Compound & Symmetry & Case & Method & Remark & Result \\
\hline
orthorhombic Ag3Pt3Si2 & Pmmm & keeping the Pd3Pt3Si2 lattice & DFT (LDA) & - & DOS near EF (about ±0.2 eV) 0.437 states/eV per atom \\
hexagonal CuRb5Se3 & P-62m & +3% (11-20) biaxial strain, out-of-plane dimension fixed & DFT-PBEsol & doubtful: the gap is so narrow that the bands may be inverted & mh* (harmonic average over directions) 2.788 m0 \\